Calculated properties

| Compound | Case | Method | Remark | Quadrupole coupling C_Q of ⁶⁷Zn [MHz] | Field-gradient asymmetry η |
|---|---|---|---|---|---|
| low-density amorphous structure of InGaZnO4 at 5.53 grams per cubic centimetre | Zn atom (bonded to 4 O; 3.28 Å from the defect) at an O vacancy (charge 0; the missing O was bonded to 3 In and 1 Ga; nearest metals In at 1.7 Å, Ga at 1.8 Å, In at 2.4 Å, In at 2.6 Å and Zn at 3.3 Å) | r²SCAN | such values missed their lab check; a learned potential made the glass; the sign means little, as η is near 1 | -24.0 | 0.90 |